Formula	Symmetry	Functional	Result
BaIr2Ga2B	P4/mmm	r²SCAN	number of 5p electrons per barium atom in filled states 5.9; DOS-weighted average of E − E_F over occupied Ba 5p states -13.96 eV; number of 5d electrons per iridium atom in filled states 7.9; DOS-weighted average of E − E_F over occupied Ir 5d states -4.13 eV; number of 4s electrons per gallium atom in filled states 1.4; DOS-weighted average of E − E_F over occupied Ga 4s states -6.98 eV
Sr2In3PaSe6	C2/m	r2SCAN+rVV10	number of 5s electrons per indium atom in filled states 1.9; In 5s-band center vs. VBM (occupied states) -2.99 eV; number of 5p electrons per indium atom in filled states 1.0; number of 6d electrons per protactinium atom in filled states 2.8; number of 5f electrons per protactinium atom in filled states 1.6; Pa 5f-band center vs. VBM (occupied states) -1.45 eV